Computed values

According to WC, W3VC4 [P-6m2, #187] has a DOS within ~0.2 eV of E_F of 0.394 states/eV per atom.

At the r²SCAN level, Al4P3As [R-3m, #166] shows a DOS within ~0.2 eV of E_F of 0.245 states/eV per atom.

According to GGA-PBEsol, In3AlPSb3 [P3m1, #156] (on the lattice of In3AlPAs3) has a DOS within ~0.2 eV of E_F of 0.128 states/eV per atom.

According to r²SCAN, InGa2AsSb2 [P3m1, #156] (-3.6% biaxial strain in the (0001) plane) has a DOS within ~0.2 eV of E_F of 0.068 states/eV per atom, a ΔE vs. the undeformed cell of 28.14 meV per atom and a mean in-plane normal stress in the tension-positive convention of -4.563 GPa.